Simulation summary

Ba2SrMoO6 (P2_1/c) was studied in DFT-r2SCAN, where its shear elastic modulus equals 37 GPa and its Young's modulus E equals 101 GPa.

AgBiBr4 (P2/m) was studied in DFT-HSE06, where its calculated band gap equals 2.42 eV.

Within r2SCANh, Ag3CuS2 (I4_1/a) is found to have a magnetic moment per atom of 0.00 μB/atom.

Within r2SCAN, with faces that a learned potential relaxed and DFT didn't, dolomite-type SrMg(CO3)2 is found to have an energy of formation of a 5 nm nanocrystal based on surface slabs optimised with an ML potential instead of DFT of -2.267 eV per atom.

The (100) surface of Si3As4 (P-43m) was studied in DFT-r2SCAN, where its E_surf equals 0.64 J/m2.

Within DFT-r2SCAN, MnPt6Sb (P4/mmm) is found to have a magnetic moment per atom of 0.00 μB/atom.

The (130) surface of HfTa2Si6 (C222) was studied in DFT-r2SCAN, where its E_surf equals 2.20 J/m2.

Within r2SCAN+rVV10, NpO2F2 (R-3m) (remark: the magnetic order is undecided) is found to have a site magnetic moment (max.) of 0.75 μ_B and a saturation magnetic polarisation Js of 0.00 T.

Within r2SCAN-L, GeSi2O6 (C2/c) (element: Si) is found to have an average ²⁹Si isotropic magnetic shielding of 419 ppm and a spread of ²⁹Si σ_iso over crystallographic sites of 0 ppm.

Within DFT-r2SCAN, ZnInAsSe (I2_12_12_1) is found to have an incompressibility of 59 GPa.

BaGd2ZnO5 (Pnma) was studied in DFT-HSE06, where its calculated minimum direct band gap equals 4.57 eV.

Within r2SCAN+rVV10, UB4 (P4/mbm) is found to have a site magnetic moment (max.) of 1.82 μ_B, a saturation magnetic polarisation Js of 0.00 T, a Fermi-level spin polarization magnitude of 0.00 % and an E(lowest non-FM order) − E(FM) of -45 meV per magnetic atom.

Within DFT-r2SCAN, Ba5(BO3)3(CN) (C2221) is found to have an E_f of -2.71 eV per atom.

SrGe(BO3)2 (R-3) was studied in DFT-r2SCAN, where its volume per atom equals 10.8 Å³/atom.

Hf4NbN5 (P-6m2) was studied in DFT-r2SCAN, where its mass density equals 12.69 g/cm³, its formation energy ΔEcp relative to the most competing phases equals 109 meV per atom, its cohesive energy Ec equals 7.27 eV per atom and its electronic density of states at the Fermi level N(EF) equals 0.22 per eV per atom.

KInTe2 (I4/mcm) was studied in DFT-r2SCAN, where its shear elastic modulus equals 12 GPa and its Young's modulus E equals 29 GPa.